{"formula": "InGaZnO₄ (amorphous)", "case": "O atom (bonded to 1 In and 2 Ga; to 2 In and 2 Ga without the defect; 2.82 Å from the defect) at an O vacancy holding one H (charge -1; as H on metal; the missing O was bonded to 3 In and 1 Zn; nearest metals Zn at 1.6 Å, In at 2.0 Å, In at 2.3 Å, In at 2.5 Å and Ga at 3.6 Å)", "xc": "LAK on r2SCAN geometries", "remark": "such values missed their lab check; a learned potential made the glass; metals trap two of the electrons, and in HSE06 such forms are almost never as stable as charge +1", "¹⁷O quadrupole coupling C_Q (eQV_zz/h) [MHz]": -3.18}